First-principles data

Calculations on an isolated HfO2(010) slab of 6 cation layers cleaved from the bulk polar orthorhombic Pmn21 phase (indexed on a 3.4 × 5.1 × 3.8 Å cell, bare) with HSE06 on r2SCAN+rVV10 geometries (remark: not checked against measurements; the k-mesh can miss a band edge) yield an electron affinity from the bulk CBM, averaged over both surfaces of 3.30 eV.